Within DFT-r2SCAN, layered perovskite TiLaNaO₄ is found to have a density of 4.91 g/cm³, an energy above competing phases of 2 meV/atom and a cohesive energy of 6.25 eV/atom.
PtHf₁₅C₈N₈ in P1, #1 was studied in DFT-r2SCAN, where its density equals 13.09 g/cm³, its energy above competing phases equals 112 meV/atom, its cohesive energy equals 7.66 eV/atom and its states at Fermi level equals 0.16 per eV per atom.
V5C2 in C2/m was studied in DFT-r2SCAN, where its density equals 5.85 g/cm³, its energy above competing phases equals 61 meV/atom, its cohesive energy equals 5.94 eV/atom and its states at Fermi level equals 0.52 per eV per atom.
Within DFT-r2SCAN, AlSbO4 in Cmmm is found to have a density of 5.77 g/cm³, an energy above competing phases of 8 meV/atom and a cohesive energy of 5.22 eV/atom.
orthorhombic nickel(II) arsenate was studied in r2SCAN+U, where its density equals 5.52 g/cm³ and its energy above competing phases equals -25 meV/atom. As measured, Ni3(AsO4)2 (monoclinic, P21/c) has a density of 5.37 g/cm³.
Zn₄Mg₆Ba in P-6m2, #187 was studied in DFT-r2SCAN, where its density equals 3.79 g/cm³, its energy above competing phases equals 7 meV/atom, its cohesive energy equals 1.80 eV/atom and its states at Fermi level equals 0.38 per eV per atom.
Mn₁₂Sm₂P₇ in P-6, #174 was studied in DFT-r2SCAN, where its density equals 6.44 g/cm³, its energy above competing phases equals -7 meV/atom and its states at Fermi level equals 0.51 per eV per atom.
Sn₂LiP₂ in R-3m, #166 was studied in vdW-DF3-opt2, where its density equals 4.68 g/cm³, its energy above competing phases equals 8 meV/atom and its states at Fermi level equals 0.31 per eV per atom.